Relaxed structures from a DFT study of these cases:
- tricarbonyl(1,3-cyclohexadiene)ruthenium adsorbed on a full inhibitor layer of ethanol (bound by EtOH → C2H5O* + ½ H2; 6.7 per nm²) on bare TiN(100)
- the reaction Ru(chd)(CO)3 → C9H7O3Ru* + H* (by C-H scission, on the surface's metal atoms; Ru(chd)(CO)3 = tricarbonyl(1,3-cyclohexadiene)ruthenium) at a full inhibitor layer of ethanol (bound by EtOH → C2H5O* + ½ H2; 6.7 per nm²) on bare TiN(100)
- the reaction [C2H5O]* + Ru(chd)(CO)3 → [C2H5O]Ru(chd)(CO)2* + CO (Ru(chd)(CO)3 = tricarbonyl(1,3-cyclohexadiene)ruthenium) at a full inhibitor layer of ethanol (bound by EtOH → C2H5O* + ½ H2; 6.7 per nm²) on bare TiN(100)
- tricarbonyl(1,3-cyclohexadiene)ruthenium adsorbed on a full inhibitor layer of ethanol (bound by EtOH → C2H5O* + ½ H2; 6.7 per nm²), less one molecule per cell, on bare TiN(100)
- the reaction Ru(chd)(CO)3 → Ru(chd)(CO)2* + CO* (Ru(chd)(CO)3 = tricarbonyl(1,3-cyclohexadiene)ruthenium) at a full inhibitor layer of ethanol (bound by EtOH → C2H5O* + ½ H2; 6.7 per nm²), less one molecule per cell, on bare TiN(100)
- the reaction [C2H5O]* + Ru(chd)(CO)3 → [C2H5O]Ru(chd)(CO)2* + CO (Ru(chd)(CO)3 = tricarbonyl(1,3-cyclohexadiene)ruthenium) at a full inhibitor layer of ethanol (bound by EtOH → C2H5O* + ½ H2; 6.7 per nm²), less one molecule per cell, on bare TiN(100)

They can include metastable forms and reference structures, such as a clean host or a free molecule. Learned potentials proposed many of the starting structures, and made any amorphous part.

A slab (C33H68N80O15RuTi80), relaxed in r2SCAN+rVV10 with the first 80 atoms held:
277
Lattice="13.3585 0 0 0 13.3585 0 0 0 30" pbc="T T F"
N 0 0 6
N 6.679 0 6
Ti 4.676 0.668 6
Ti 11.355 0.668 6
N 2.672 1.336 6
N 9.351 1.336 6
Ti 0.668 2.004 6
Ti 7.347 2.004 6
N 5.343 2.672 6
N 12.023 2.672 6
Ti 3.34 3.34 6
Ti 10.019 3.34 6
N 1.336 4.008 6
N 8.015 4.008 6
Ti 6.011 4.676 6
Ti 12.691 4.676 6
N 4.008 5.343 6
N 10.687 5.343 6
Ti 2.004 6.011 6
Ti 8.683 6.011 6
N 0 6.679 6
N 6.679 6.679 6
Ti 4.676 7.347 6
Ti 11.355 7.347 6
N 2.672 8.015 6
N 9.351 8.015 6
Ti 0.668 8.683 6
Ti 7.347 8.683 6
N 5.343 9.351 6
N 12.023 9.351 6
Ti 3.34 10.019 6
Ti 10.019 10.019 6
N 1.336 10.687 6
N 8.015 10.687 6
Ti 6.011 11.355 6
Ti 12.691 11.355 6
N 4.008 12.023 6
N 10.687 12.023 6
Ti 2.004 12.691 6
Ti 8.683 12.691 6
Ti 0 0 8.112
Ti 6.679 0 8.112
N 4.676 0.668 8.112
N 11.355 0.668 8.112
Ti 2.672 1.336 8.112
Ti 9.351 1.336 8.112
N 0.668 2.004 8.112
N 7.347 2.004 8.112
Ti 5.343 2.672 8.112
Ti 12.023 2.672 8.112
N 3.34 3.34 8.112
N 10.019 3.34 8.112
Ti 1.336 4.008 8.112
Ti 8.015 4.008 8.112
N 6.011 4.676 8.112
N 12.691 4.676 8.112
Ti 4.008 5.343 8.112
Ti 10.687 5.343 8.112
N 2.004 6.011 8.112
N 8.683 6.011 8.112
Ti 0 6.679 8.112
Ti 6.679 6.679 8.112
N 4.676 7.347 8.112
N 11.355 7.347 8.112
Ti 2.672 8.015 8.112
Ti 9.351 8.015 8.112
N 0.668 8.683 8.112
N 7.347 8.683 8.112
Ti 5.343 9.351 8.112
Ti 12.023 9.351 8.112
N 3.34 10.019 8.112
N 10.019 10.019 8.112
Ti 1.336 10.687 8.112
Ti 8.015 10.687 8.112
N 6.011 11.355 8.112
N 12.691 11.355 8.112
Ti 4.008 12.023 8.112
Ti 10.687 12.023 8.112
N 2.004 12.691 8.112
N 8.683 12.691 8.112
Ti 4.671 0.643 10.223
Ti 11.349 0.677 10.218
N 9.347 1.332 10.243
Ti 0.668 2.007 10.215
Ti 7.345 2.002 10.233
N 5.346 2.673 10.245
Ti 3.343 3.329 10.224
Ti 10.025 3.366 10.219
N 1.334 4.02 10.235
Ti 12.654 4.647 10.212
Ti 6.021 4.71 10.224
Ti 2.042 6.039 10.216
Ti 8.676 5.976 10.222
N 0.003 6.669 10.233
Ti 4.67 7.319 10.22
Ti 11.351 7.36 10.223
N 9.349 8.013 10.246
Ti 0.669 8.683 10.216
Ti 7.35 8.685 10.228
N 5.347 9.352 10.243
Ti 3.343 10.008 10.218
Ti 10.024 10.045 10.223
N 1.333 10.699 10.233
Ti 12.65 11.324 10.211
Ti 6.02 11.391 10.224
Ti 8.673 12.649 10.226
Ti 2.043 12.719 10.21
N 0.003 13.347 10.232
N 6.682 0.005 10.265
N 2.675 1.342 10.257
N 12.019 2.665 10.257
N 8.013 4 10.263
N 4.011 5.336 10.267
N 10.684 5.351 10.263
N 6.683 6.686 10.261
N 2.675 8.02 10.254
N 12.019 9.345 10.258
N 8.012 10.679 10.269
N 4.011 12.016 10.263
N 10.682 12.028 10.265
Ti 13.356 0.014 12.199
Ti 9.354 1.339 12.211
Ti 5.341 2.67 12.219
Ti 1.332 3.992 12.212
Ti 0.001 6.699 12.202
Ti 9.357 8.018 12.218
Ti 5.34 9.35 12.21
Ti 1.338 10.672 12.203
N 4.67 0.683 12.318
N 11.361 0.674 12.292
N 0.666 2.002 12.29
N 7.347 2 12.312
N 3.331 3.329 12.307
N 10.025 3.322 12.307
N 6.021 4.666 12.303
N 12.704 4.676 12.301
N 1.989 6.013 12.327
N 8.683 6.02 12.305
N 4.674 7.362 12.311
N 11.364 7.359 12.314
N 0.67 8.684 12.294
N 7.347 8.684 12.302
N 3.334 10.009 12.304
N 10.026 10.005 12.325
N 6.008 11.343 12.302
N 12.705 11.358 12.309
N 1.985 12.691 12.309
N 8.679 12.697 12.308
Ti 10.709 5.329 12.528
Ti 3.989 5.356 12.531
Ti 3.987 12.032 12.532
Ti 10.699 12.014 12.537
Ti 2.664 1.346 12.564
Ti 12.03 2.663 12.577
Ti 8.009 4.006 12.574
Ti 6.696 6.678 12.57
Ti 2.671 8.027 12.573
Ti 12.031 9.349 12.576
Ti 8.003 10.672 12.619
Ti 6.69 13.354 12.584
O 3.954 11.871 14.347
O 6.65 0.091 14.394
O 2.494 1.3 14.389
O 12.094 2.653 14.379
O 8.057 3.901 14.378
O 4.027 5.16 14.351
O 10.724 5.481 14.35
O 6.67 6.793 14.374
O 2.568 8.004 14.388
O 12.229 9.435 14.394
O 7.962 10.639 14.395
O 10.698 12.224 14.358
H 4.545 3.193 14.611
H 10.545 0.886 14.682
H 10.362 7.462 14.73
H 0.131 4.899 14.842
H 4.242 9.899 14.825
H 0.81 9.879 14.904
H 0.597 0.75 14.953
H 1.214 3.475 15.003
H 13.006 11.236 14.967
H 1.847 12.837 15.048
C 4.675 4.176 15.11
H 5.749 4.4 15.141
H 2.025 6.182 15.118
H 9.117 13.274 15.12
C 10.217 13.292 15.129
C 1.653 0.545 15.221
H 6.213 1.904 15.228
H 8.452 2.094 15.242
C 10.19 6.471 15.187
H 0.777 7.453 15.22
H 4.949 7.555 15.163
H 6.352 8.65 15.156
C 13.135 10.166 15.183
C 4.464 10.904 15.222
H 4.907 0.701 15.27
H 9.769 3.282 15.287
H 9.105 6.319 15.272
C 1.856 7.242 15.332
C 6.034 7.609 15.322
H 5.553 11.025 15.269
C 5.99 0.838 15.385
C 8.684 3.16 15.388
C 0.386 4.036 15.457
C 12.521 3.157 15.606
H 10.134 9.829 15.643
C 8.151 10.642 15.776
H 8.856 8.629 15.907
H 11.707 3.748 16.042
H 8.431 11.651 16.092
C 9.2 9.63 16.17
H 12.727 2.311 16.277
H 7.196 10.408 16.268
H 3.036 3.778 16.45
H 0.723 4.401 16.432
H 11.948 6.569 16.424
C 4.087 4.06 16.501
C 10.868 6.454 16.543
H 2.759 10.902 16.536
C 10.747 13.225 16.549
H 11.841 13.245 16.541
C 3.842 11.031 16.598
C 1.885 0.88 16.681
C 6.384 7.178 16.734
C 2.31 7.56 16.741
C 12.922 9.912 16.662
C 6.443 0.425 16.772
C 8.214 3.605 16.76
H 3.372 7.333 16.849
H 7.513 0.604 16.904
H 2.939 0.745 16.933
H 1.616 1.914 16.904
H 7.136 3.466 16.867
H 8.436 4.662 16.918
H 6.082 6.144 16.902
H 7.459 7.252 16.913
H 13.006 8.85 16.897
H 6.252 12.723 16.939
H 4.164 5.007 17.039
H 2.154 8.614 16.976
H 11.933 10.257 16.967
H 4.047 12.012 17.029
H 10.428 12.307 17.046
H 10.39 0.72 17.131
H 4.612 3.294 17.076
H 10.678 5.512 17.065
H 10.508 7.271 17.17
H 9.377 9.66 17.249
H 0.311 10.455 17.247
H 1.294 0.215 17.319
H 4.239 10.265 17.269
H 5.905 0.997 17.532
H 8.71 3.021 17.541
H 1.752 6.961 17.463
H 5.871 7.813 17.462
H 11.102 3.272 18.086
H 12.826 1.428 18.379
O 12.994 6.566 19.01
C 11.366 2.899 19.068
C 12.326 1.871 19.23
O 2.677 3.226 19.374
C 13.052 5.486 19.393
C 1.579 3.434 19.631
Ru 13.108 3.718 20.122
H 10.29 4.382 20.183
C 10.9 3.489 20.287
C 12.682 1.581 20.586
H 0.171 0.918 20.727
H 9.556 2.166 21.296
C 10.551 2.596 21.459
H 11.123 0.497 21.567
C 11.596 1.484 21.637
C 0.018 4.202 21.946
H 10.477 3.203 22.364
H 12.05 1.535 22.628
O 0.121 4.437 23.062

A slab (C33H68N80O15RuTi80), relaxed in r2SCAN+rVV10 with the first 80 atoms held:
277
Lattice="13.3585 0 0 0 13.3585 0 0 0 30" pbc="T T F"
N 0 0 6
N 6.679 0 6
Ti 4.676 0.668 6
Ti 11.355 0.668 6
N 2.672 1.336 6
N 9.351 1.336 6
Ti 0.668 2.004 6
Ti 7.347 2.004 6
N 5.343 2.672 6
N 12.023 2.672 6
Ti 3.34 3.34 6
Ti 10.019 3.34 6
N 1.336 4.008 6
N 8.015 4.008 6
Ti 6.011 4.676 6
Ti 12.691 4.676 6
N 4.008 5.343 6
N 10.687 5.343 6
Ti 2.004 6.011 6
Ti 8.683 6.011 6
N 0 6.679 6
N 6.679 6.679 6
Ti 4.676 7.347 6
Ti 11.355 7.347 6
N 2.672 8.015 6
N 9.351 8.015 6
Ti 0.668 8.683 6
Ti 7.347 8.683 6
N 5.343 9.351 6
N 12.023 9.351 6
Ti 3.34 10.019 6
Ti 10.019 10.019 6
N 1.336 10.687 6
N 8.015 10.687 6
Ti 6.011 11.355 6
Ti 12.691 11.355 6
N 4.008 12.023 6
N 10.687 12.023 6
Ti 2.004 12.691 6
Ti 8.683 12.691 6
Ti 0 0 8.112
Ti 6.679 0 8.112
N 4.676 0.668 8.112
N 11.355 0.668 8.112
Ti 2.672 1.336 8.112
Ti 9.351 1.336 8.112
N 0.668 2.004 8.112
N 7.347 2.004 8.112
Ti 5.343 2.672 8.112
Ti 12.023 2.672 8.112
N 3.34 3.34 8.112
N 10.019 3.34 8.112
Ti 1.336 4.008 8.112
Ti 8.015 4.008 8.112
N 6.011 4.676 8.112
N 12.691 4.676 8.112
Ti 4.008 5.343 8.112
Ti 10.687 5.343 8.112
N 2.004 6.011 8.112
N 8.683 6.011 8.112
Ti 0 6.679 8.112
Ti 6.679 6.679 8.112
N 4.676 7.347 8.112
N 11.355 7.347 8.112
Ti 2.672 8.015 8.112
Ti 9.351 8.015 8.112
N 0.668 8.683 8.112
N 7.347 8.683 8.112
Ti 5.343 9.351 8.112
Ti 12.023 9.351 8.112
N 3.34 10.019 8.112
N 10.019 10.019 8.112
Ti 1.336 10.687 8.112
Ti 8.015 10.687 8.112
N 6.011 11.355 8.112
N 12.691 11.355 8.112
Ti 4.008 12.023 8.112
Ti 10.687 12.023 8.112
N 2.004 12.691 8.112
N 8.683 12.691 8.112
Ti 4.671 0.641 10.221
Ti 11.35 0.679 10.218
N 9.348 1.334 10.242
Ti 0.666 2.006 10.217
Ti 7.347 2.004 10.23
N 5.346 2.674 10.245
Ti 3.342 3.331 10.223
Ti 10.025 3.367 10.222
N 1.332 4.019 10.236
Ti 12.652 4.646 10.214
Ti 6.019 4.713 10.224
Ti 2.042 6.038 10.217
Ti 8.675 5.975 10.224
N 0.003 6.668 10.235
Ti 4.67 7.319 10.222
Ti 11.351 7.358 10.222
N 9.348 8.013 10.244
Ti 0.669 8.682 10.215
Ti 7.348 8.682 10.23
N 5.347 9.352 10.244
Ti 3.345 10.008 10.219
Ti 10.025 10.045 10.222
N 1.333 10.698 10.233
Ti 12.651 11.325 10.21
Ti 6.021 11.392 10.222
Ti 2.044 12.718 10.21
Ti 8.674 12.654 10.222
N 0.003 13.347 10.233
N 6.682 0.007 10.262
N 2.674 1.342 10.257
N 12.019 2.666 10.257
N 8.012 4.001 10.263
N 4.01 5.336 10.267
N 10.683 5.351 10.265
N 6.682 6.686 10.263
N 2.675 8.02 10.255
N 12.02 9.345 10.256
N 8.013 10.68 10.263
N 4.012 12.016 10.264
N 10.683 12.029 10.264
Ti 13.355 0.015 12.2
Ti 9.354 1.336 12.213
Ti 5.341 2.67 12.215
Ti 1.33 3.99 12.212
Ti 0.001 6.699 12.203
Ti 9.355 8.016 12.215
Ti 5.343 9.35 12.214
Ti 1.338 10.673 12.202
N 4.67 0.683 12.313
N 11.361 0.673 12.293
N 0.664 2.001 12.295
N 7.347 2.004 12.306
N 3.332 3.329 12.311
N 10.024 3.325 12.311
N 6.015 4.666 12.308
N 12.703 4.673 12.309
N 1.988 6.013 12.323
N 8.681 6.021 12.309
N 4.671 7.363 12.315
N 11.363 7.357 12.31
N 0.669 8.684 12.294
N 7.348 8.683 12.306
N 3.335 10.01 12.302
N 10.026 10.004 12.314
N 6.017 11.345 12.306
N 12.706 11.356 12.314
N 1.988 12.687 12.311
N 8.678 12.701 12.305
Ti 10.71 5.331 12.536
Ti 3.987 5.35 12.544
Ti 3.991 12.03 12.534
Ti 10.706 12.012 12.529
Ti 6.689 0.003 12.583
Ti 2.668 1.341 12.554
Ti 12.026 2.659 12.593
Ti 8.005 4.007 12.575
Ti 6.69 6.682 12.583
Ti 2.672 8.029 12.569
Ti 12.03 9.345 12.571
Ti 8.004 10.686 12.577
O 3.997 11.851 14.349
O 6.641 0.114 14.382
O 2.517 1.279 14.375
O 12.075 2.634 14.393
O 8.04 3.896 14.379
O 3.998 5.17 14.361
O 10.723 5.498 14.36
O 6.652 6.794 14.383
O 2.543 8.011 14.387
O 12.184 9.412 14.387
O 8.054 10.575 14.379
O 10.694 12.199 14.351
H 10.226 0.815 14.645
H 10.359 7.481 14.73
H 4.366 9.874 14.739
H 4.353 3.197 14.777
H 0.046 4.897 14.904
H 0.629 0.786 15.006
H 1.181 3.511 15.02
H 0.681 7.455 15.049
H 12.882 11.223 15.027
H 1.833 12.827 15.036
H 1.946 6.196 15.093
H 0.698 9.879 15.082
C 10.107 13.193 15.143
C 1.685 0.54 15.228
H 6.163 1.9 15.249
H 8.419 2.076 15.225
H 9.76 3.239 15.248
C 4.589 4.198 15.183
H 5.679 4.332 15.162
H 9.077 6.342 15.228
C 10.165 6.49 15.179
H 6.194 8.592 15.238
H 8.485 8.761 15.212
H 9.807 9.949 15.216
C 4.56 10.87 15.178
H 5.648 11.022 15.219
H 9.033 12.989 15.238
H 4.893 0.659 15.282
C 1.748 7.259 15.269
H 4.922 7.353 15.307
C 13.001 10.155 15.256
C 5.972 0.825 15.392
C 8.675 3.137 15.372
C 6.004 7.518 15.395
C 8.726 9.825 15.357
C 0.338 4.029 15.496
C 12.506 3.102 15.634
H 11.68 3.637 16.118
H 12.756 2.238 16.264
H 11.852 0.097 16.376
H 0.677 4.382 16.474
H 11.87 6.599 16.489
H 2.862 10.772 16.495
C 10.78 13.279 16.5
H 2.983 4.103 16.624
C 4.061 4.27 16.604
C 10.787 6.471 16.562
C 3.944 10.905 16.562
C 2.002 0.854 16.676
C 2.048 7.605 16.712
C 12.626 9.894 16.701
C 8.312 10.26 16.75
C 6.45 0.398 16.766
C 8.246 3.582 16.757
C 6.507 7.104 16.764
H 3.031 0.573 16.904
H 7.511 0.623 16.9
H 1.899 1.924 16.87
H 7.176 3.422 16.907
H 8.456 4.643 16.896
H 6.376 6.032 16.908
H 7.569 7.336 16.879
H 3.092 7.385 16.944
H 1.866 8.662 16.911
H 7.243 10.096 16.91
H 11.582 10.168 16.868
H 8.519 11.321 16.894
H 6.312 12.683 16.899
H 4.265 5.247 17.046
H 12.752 8.84 16.953
H 10.36 0.745 17.084
H 10.583 5.525 17.068
H 4.146 11.858 17.055
H 10.648 12.352 17.06
H 4.535 3.502 17.221
H 10.385 7.284 17.173
H 4.35 10.101 17.181
H 1.337 0.303 17.348
H 1.42 7.014 17.382
H 13.252 10.488 17.37
H 5.886 0.921 17.542
H 8.785 3.015 17.521
H 5.956 7.632 17.547
H 8.862 9.691 17.504
H 0.297 2.537 18.2
H 12.644 4.787 18.513
H 11.366 3.612 18.722
C 13.32 2.869 19.175
C 12.298 3.984 19.167
O 3.808 1.765 19.336
O 2.131 6.092 19.793
C 2.942 2.313 19.851
H 0.122 0.817 20.009
C 1.941 5.016 20.139
C 13.259 1.861 20.192
C 12.046 4.511 20.587
H 12.262 5.58 20.646
Ru 1.517 3.251 20.719
H 10.99 4.396 20.858
C 13.032 2.349 21.5
C 12.897 3.773 21.599
H 13.073 1.694 22.362
C 2.45 3.275 22.389
H 12.884 4.184 22.604
O 2.984 3.307 23.402

A slab (C24H60N80O12Ti80), relaxed in r2SCAN+rVV10 with the first 80 atoms held:
256
Lattice="13.3585 0 0 0 13.3585 0 0 0 25" pbc="T T F"
N 0 0 6
N 6.679 0 6
Ti 4.676 0.668 6
Ti 11.355 0.668 6
N 2.672 1.336 6
N 9.351 1.336 6
Ti 0.668 2.004 6
Ti 7.347 2.004 6
N 5.343 2.672 6
N 12.023 2.672 6
Ti 3.34 3.34 6
Ti 10.019 3.34 6
N 1.336 4.008 6
N 8.015 4.008 6
Ti 6.011 4.676 6
Ti 12.691 4.676 6
N 4.008 5.343 6
N 10.687 5.343 6
Ti 2.004 6.011 6
Ti 8.683 6.011 6
N 0 6.679 6
N 6.679 6.679 6
Ti 4.676 7.347 6
Ti 11.355 7.347 6
N 2.672 8.015 6
N 9.351 8.015 6
Ti 0.668 8.683 6
Ti 7.347 8.683 6
N 5.343 9.351 6
N 12.023 9.351 6
Ti 3.34 10.019 6
Ti 10.019 10.019 6
N 1.336 10.687 6
N 8.015 10.687 6
Ti 6.011 11.355 6
Ti 12.691 11.355 6
N 4.008 12.023 6
N 10.687 12.023 6
Ti 2.004 12.691 6
Ti 8.683 12.691 6
Ti 0 0 8.112
Ti 6.679 0 8.112
N 4.676 0.668 8.112
N 11.355 0.668 8.112
Ti 2.672 1.336 8.112
Ti 9.351 1.336 8.112
N 0.668 2.004 8.112
N 7.347 2.004 8.112
Ti 5.343 2.672 8.112
Ti 12.023 2.672 8.112
N 3.34 3.34 8.112
N 10.019 3.34 8.112
Ti 1.336 4.008 8.112
Ti 8.015 4.008 8.112
N 6.011 4.676 8.112
N 12.691 4.676 8.112
Ti 4.008 5.343 8.112
Ti 10.687 5.343 8.112
N 2.004 6.011 8.112
N 8.683 6.011 8.112
Ti 0 6.679 8.112
Ti 6.679 6.679 8.112
N 4.676 7.347 8.112
N 11.355 7.347 8.112
Ti 2.672 8.015 8.112
Ti 9.351 8.015 8.112
N 0.668 8.683 8.112
N 7.347 8.683 8.112
Ti 5.343 9.351 8.112
Ti 12.023 9.351 8.112
N 3.34 10.019 8.112
N 10.019 10.019 8.112
Ti 1.336 10.687 8.112
Ti 8.015 10.687 8.112
N 6.011 11.355 8.112
N 12.691 11.355 8.112
Ti 4.008 12.023 8.112
Ti 10.687 12.023 8.112
N 2.004 12.691 8.112
N 8.683 12.691 8.112
Ti 4.67 0.642 10.221
Ti 11.351 0.681 10.219
N 9.348 1.334 10.243
Ti 0.666 2.007 10.218
Ti 7.347 2.004 10.23
N 5.346 2.674 10.244
Ti 3.341 3.33 10.224
Ti 10.027 3.366 10.223
N 1.332 4.02 10.236
Ti 12.652 4.645 10.214
Ti 6.019 4.713 10.223
Ti 2.042 6.038 10.217
Ti 8.675 5.975 10.223
N 0.003 6.668 10.235
Ti 4.669 7.32 10.222
Ti 11.351 7.358 10.222
N 9.349 8.013 10.244
Ti 0.669 8.683 10.216
Ti 7.348 8.683 10.23
N 5.347 9.353 10.244
Ti 3.344 10.008 10.219
Ti 10.025 10.044 10.221
N 1.334 10.698 10.233
Ti 12.652 11.325 10.21
Ti 6.02 11.392 10.222
Ti 2.044 12.719 10.211
Ti 8.674 12.654 10.222
N 0.003 13.347 10.233
N 6.682 0.007 10.263
N 2.674 1.342 10.256
N 12.019 2.666 10.257
N 8.013 4.001 10.263
N 4.01 5.337 10.267
N 10.684 5.35 10.265
N 6.682 6.686 10.263
N 2.675 8.02 10.255
N 12.02 9.345 10.256
N 8.013 10.68 10.262
N 4.012 12.016 10.264
N 10.683 12.029 10.264
Ti 13.356 0.015 12.201
Ti 9.355 1.336 12.213
Ti 5.34 2.671 12.214
Ti 1.33 3.991 12.213
Ti 0.001 6.699 12.203
Ti 9.356 8.016 12.214
Ti 5.342 9.35 12.213
Ti 1.338 10.673 12.202
N 4.669 0.685 12.314
N 11.362 0.674 12.293
N 0.664 2.002 12.296
N 7.347 2.004 12.306
N 3.332 3.329 12.31
N 10.025 3.324 12.312
N 6.016 4.666 12.306
N 12.702 4.672 12.309
N 1.987 6.014 12.325
N 8.681 6.021 12.307
N 4.671 7.364 12.314
N 11.363 7.357 12.31
N 0.67 8.683 12.295
N 7.348 8.683 12.305
N 3.334 10.01 12.304
N 10.026 10.003 12.314
N 6.016 11.345 12.307
N 12.707 11.356 12.314
N 1.988 12.689 12.313
N 8.677 12.701 12.305
Ti 10.71 5.33 12.534
Ti 3.988 5.353 12.537
Ti 3.99 12.031 12.532
Ti 10.706 12.011 12.526
Ti 6.69 0.003 12.582
Ti 2.667 1.344 12.566
Ti 12.027 2.658 12.605
Ti 8.005 4.007 12.573
Ti 6.692 6.682 12.579
Ti 2.671 8.03 12.574
Ti 12.03 9.345 12.571
Ti 8.003 10.687 12.577
O 3.995 11.855 14.348
O 10.692 12.197 14.347
O 6.641 0.112 14.382
O 2.512 1.289 14.386
O 12.082 2.633 14.403
O 8.041 3.898 14.376
O 4.007 5.173 14.356
O 10.721 5.498 14.357
O 6.656 6.795 14.38
O 2.545 8.014 14.393
O 12.187 9.411 14.387
O 8.053 10.575 14.379
H 10.209 0.81 14.635
H 4.387 3.198 14.744
H 10.342 7.479 14.72
H 4.358 9.881 14.754
H 0.019 4.919 14.884
H 0.618 0.77 14.98
H 1.175 3.553 15.028
H 12.878 11.226 15.026
H 5.7 4.344 15.142
H 1.967 6.198 15.111
H 0.699 7.455 15.096
H 0.703 9.889 15.07
H 1.848 12.838 15.063
C 10.096 13.188 15.136
C 1.673 0.55 15.235
H 8.42 2.079 15.223
H 9.759 3.243 15.249
C 4.612 4.197 15.162
H 9.076 6.332 15.236
C 10.162 6.489 15.177
H 6.205 8.599 15.226
H 8.492 8.761 15.207
H 9.809 9.955 15.216
C 4.555 10.879 15.184
H 5.643 11.029 15.225
H 9.022 12.977 15.227
H 4.896 0.659 15.288
H 6.17 1.897 15.256
C 1.771 7.26 15.291
H 4.928 7.367 15.299
C 13.005 10.158 15.252
C 5.976 0.822 15.394
C 8.674 3.14 15.37
C 6.01 7.527 15.387
C 8.728 9.826 15.356
C 0.321 4.066 15.491
C 12.505 3.122 15.642
H 11.668 3.652 16.113
H 12.768 2.274 16.286
H 11.835 0.11 16.372
H 0.647 4.44 16.466
H 11.879 6.625 16.466
H 2.855 10.792 16.5
C 10.765 13.283 16.493
H 3.005 4.069 16.594
C 4.081 4.243 16.582
C 10.799 6.486 16.552
C 3.936 10.931 16.567
C 1.935 0.89 16.688
C 2.105 7.61 16.727
C 12.642 9.893 16.699
C 8.311 10.255 16.749
C 6.459 0.389 16.765
C 8.242 3.585 16.754
C 6.51 7.116 16.758
H 7.52 0.611 16.896
H 2.973 0.668 16.94
H 1.755 1.949 16.883
H 7.171 3.428 16.898
H 8.452 4.646 16.894
H 6.37 6.045 16.907
H 7.573 7.338 16.872
H 3.161 7.413 16.923
H 1.906 8.661 16.934
H 7.242 10.087 16.907
H 11.597 10.157 16.873
H 8.515 11.316 16.898
H 6.318 12.674 16.896
H 4.279 5.214 17.039
H 12.779 8.84 16.95
H 4.132 11.893 17.044
H 10.336 0.745 17.075
H 10.61 5.544 17.07
H 10.639 12.355 17.055
H 4.559 3.47 17.19
H 10.397 7.302 17.16
H 4.345 10.138 17.198
H 1.286 0.3 17.341
H 1.508 7.003 17.413
H 13.266 10.494 17.365
H 5.901 0.913 17.546
H 8.778 3.019 17.52
H 5.963 7.652 17.539
H 8.861 9.685 17.503
